Formula & Space group & System & observed & Theory & Result \\
\hline
InSbSeTe2 & P21/m & - & - & PET-OMAD-S+D3(BJ) (machine-learned potential) & average volume per atom 27.3 Å³ per atom \\
Ni9PtFe2 & P4/mmm & - & - & PBE & unit-cell edge length a 3.586 Å; unit-cell parameter c 10.71 Å; crystal density 10.06 g cm⁻³; nearest-neighbor distance averaged over all atoms 2.495 Å \\
SnV4Ge5 & I-4 & - & - & AM05 & average volume per atom 17.9 Å³ per atom \\
MoTi3Si2C6 & C2 & - & - & PBEsol & average volume per atom 12.0 Å³ per atom \\
Co3Ti3GeSi2 & P-62m & under 3 GPa & - & PBE & electronic density of states near the Fermi level (within about 0.2 eV) 0.750 states/eV per atom \\
ZnSrBaO3 & Imm2 & under 3 GPa & - & PBEsol & unit-cell edge length a 3.555 Å; lattice parameter b 4.102 Å; unit-cell parameter c 12.92 Å; crystal density 5.963 g cm⁻³; nearest-neighbor distance averaged over all atoms 2.183 Å; avg. NN distance at the Zn site (4 neighbors) 2.020 Å \\
Cu2O & Pn-3m & [001]–[110] shear strain: +4.5% & unstrained Cu2O (Pn-3m): hole mass 0.58 m_e (cyclotron resonance) & PBE+D3(BJ) & orientationally averaged effective hole mass (harmonic average) 0.450 m_e \\
Sn3C9Si4 & P3m1 & - & - & PBEsol & average volume per atom 11.6 Å³ per atom \\